Calculated properties

formula  symmetry  case  method  remark  result
substitutional N on the O site plus added F near the a-SiO2/a-InGaZnO4 heterointerface (interface model 2)  -  1.5 Å into the a-InGaZnO4 from interface 1  HSE06  one site in one model; includes a wider rearrangement of the stack; an unsure charge correction; its depth differs with its charge; not checked against measurements  F dissociation energy to interstitial F 7.0 Å into a-InGaZnO4, E_F at the VBM of a-InGaZnO4 0.66 eV; binding energy (positive if bound) relative to interstitial F 7.0 Å into the amorphous InGaZnO4, Fermi level at mid-gap of amorphous InGaZnO4 0.66 eV
trigonal Al3Ni2  No. 164  Ca diffusion via vacancies, substitutional on the Ni site, paired with a Ni vacancy, chemical potentials limited by the elemental phases or spontaneous vacancy formation, competing compounds neglected  RPBE on r2SCAN geometries  the same calculation in r2SCAN missed its lab check; an upper bound; diffusion in real samples may be far faster  diffusion activation energy at the equilibrium vacancy concentration under Ni-rich conditions 2.60 eV; diffusion activation energy at the equilibrium vacancy concentration under Al-rich conditions 1.11 eV
tetragonal hafnium silicate (HfSiO4)  No. 141  F-Si pair (FO–SiHf), charge 0, spin 1/2, about C1 symmetry, nucleus: Hf with 8 O at 2.05 to 2.30 Å, 3.17 Å from the atom with the most spin  DD-PBE0 on HSE06 geometries  -  Voronoi spin population of the atom 0.000 electrons
gas-phase oxygen atom transfer reaction Rh(CH2CHCH2)(CO)2 + N2O → RhO(CH2CHCH2)(CO)2 + N2  -  -  ωB97M-V//ωB97X-D3(BJ)  this method missed its lab check on activation energies; part of the path wasn't followed, so the barrier may be higher; a far lower saddle may exist  enthalpy barrier at 298 K with respect to the free reactants on the singlet potential energy surface 183.0 kJ/mol
Mo(CO)6 on alpha-cristobalite SiO2(101) bearing 4.9 surface F per nm²  -  non-dissociative adsorption, θ = 0.61 nm⁻²  r2SCAN+rVV10  -  energy cost of deforming the surface to its adsorbed geometry 0.01 eV; deformation energy of the adsorbate 0.01 eV; adsorbate-surface interaction energy E_int at the adsorbed geometry -0.55 eV; nonlocal dispersion contribution to the adsorption energy -0.35 eV
Hf0.5Zr0.5O2 (polar orthorhombic Pca2₁) doped with Gd on 6.25% of the cation sublattice and charge-balanced by vacancies on 1.56% of O sites  -  (001) film under +2% biaxial strain, one quasirandom Hf15Zr15Gd2O63 supercell, lowest of the unconstrained polarization-reversal paths found, 32 f.u. reversed  r2SCAN+rVV10  not checked against measurements; the path passes a structure below both polar states; may be too low; its saddle is one of uniform reversal  barrier height for polarization switching 13.1 meV per formula unit
bare Mo(110)  -  band of the rock of CH3 bonded to C (mixed with the torsion of CH3 bonded to C; skeletal bend at CH bonded to two C and N; the 8th highest in wavenumber of 8 such; one mode per cell) at the reacting site after the step SiH3(NiPr2) → SiH3* + NiPr2*, 1.1 nm² cell  rev-vdW-DF2  such values missed their lab check in r2SCAN+rVV10; the product may have lower forms  harmonic frequency 350 1/cm
amorphous InGaZnO4 with 6.9 OH per nm²  -  N atom (in C6H18N3Ta; bonded to 2 C and Ta; N-C 1.46 Å, N-Ta 1.94 Å) of the adsorbed product of the step O-H* + O-Ta(NMe2)4* → (O)2Ta(NMe2)3* + HNMe2 (earlier: Ta(NMe2)5 binds at O-H and loses NMe2 as HNMe2), coverage 0.86 per nm²  PBEsol ΔSCF on r2SCAN+rVV10 geometries  its lab check passed, but had no case like this; one small patch, and a learned potential made the glass; the surface is metastable, as it has a lower form; the product may have lower forms  E_B(N 1s) (adsorbate-free surface E_vac = 0, calibrated to one experimental line) 403.99 eV
hexagonal palladium silicide (Pd2Si)  No. 189  La diffusion via vacancies, replacing palladium, with a palladium-site vacancy as its partner  optB86b-vdW on r2SCAN geometries  not checked against measurements; the whole cell distorts, so it may depend on the cell's size; activation energies built on it missed their lab check  migration energy in the (001) plane 1.43 eV; upper limit on the migration energy for diffusion in all three dimensions 2.50 eV; peak energy of the highest impurity–vacancy exchange step, measured from the most strongly bound impurity–vacancy pair 1.30 eV
fluorinated monoclinic HfO2(-111), with 18.3 F per nm²  -  N atom (bonded to H and 2 C, and to Hf of the surface) of intact adsorbed HNMe2, coverage 0.76 per nm²  r2SCAN+rVV10  the surface is metastable, as it has a lower form; a bond of the surface opens  interatomic distance between bonded N and H atoms 1.02 Å; shortest N–C bond length 1.48 Å; longest N–C bond length 1.49 Å; nitrogen–hafnium bond distance to the surface 2.47 Å; height relative to the topmost heavy atom of the surface before adsorption 0.4 Å
BF3 on fluorinated cubic bixbyite Y2O3(111) with F_br at 3.1 nm⁻²  -  non-dissociative adsorption, θ = 0.52 nm⁻²  r2SCAN+rVV10  -  energy cost of deforming the surface to its adsorbed geometry 0.52 eV; deformation energy of the adsorbate 2.23 eV; adsorbate-surface interaction energy E_int at the adsorbed geometry -5.61 eV; nonlocal dispersion contribution to the adsorption energy -0.23 eV; ΔZPE of adsorption 0.03 eV; highest adsorbate harmonic frequency 1102 1/cm
ZrC  Fm-3m  Au on C's site  optB86b-vdW on r2SCAN geometries  not checked against measurements  defect formation energy of dissolved Au, carbon chemical potential from diamond, Au from its bulk 3.74 eV
amorphous oxide of Ga and Zn in the atomic ratio 1:5  -  Zn atom (bonded to 4 O at 1.92 to 2.13 Å), quenched structure 5, no defects  r2SCAN with semicore states  such values missed their lab check; a learned potential made the glass  ⁶⁷Zn NQCC (C_Q) 29.7 MHz
θ-alumina  No. 12  Ga-Si pair (GaAl–SiAl), charge 0, spin 1/2, on the Al site with 4 O at a mean 1.77 Å and the Al site with 4 O at a mean 1.77 Å, about C1 symmetry, nucleus: O with 1 Ga at 1.90 Å and 3 Al at 1.91 to 1.94 Å, 3.37 Å from the atom with the most spin  PBEsol on HSE06 geometries  this charge is never the stable one  a_iso(¹⁷O) -86.5 MHz; ¹⁷O anisotropic HFCC A_aniso (A∥ = A_iso + 2A_aniso) -8.25 MHz; e²qQ/h for ¹⁷O -1.87 MHz; Voronoi spin population of the atom 0.061 electrons
reaction HF* → F* + H* on Al/Cu-terminated η2-CuAl(001) (axes b < c < a)  -  -  r2SCAN+rVV10//rev-vdW-DF2  not checked against measurements  reaction energy for separately adsorbed reactants and products -1.68 eV
amorphous In-Ga-Zn oxide (In:Ga:Zn = 2:1:2)  -  O atom (bonded to 2 Ga and 2 Zn; 2.65 Å from the defect) at interstitial H (charge +1; as a hydroxyl; nearest metals Zn at 2.4 Å, Zn at 2.4 Å, In at 2.5 Å, In at 2.6 Å and Ga at 2.7 Å)  LAK on r2SCAN geometries  such values missed their lab check; a learned potential made the glass  NQCC C_Q for ¹⁷O -2.83 MHz